Simulation summary

Rb2MgI2Cl2 (space group I4/mmm); HSE06+BSE; binding energy of the lowest direct exciton 0.814 eV; energy of the lowest bright exciton 3.921 eV; refractive index at 589 nm with excitons 1.888